Calculated properties

1. K2SrHfTe4 (P2/m): r2SCAN+rVV10 volume 35.3 Å³ per atom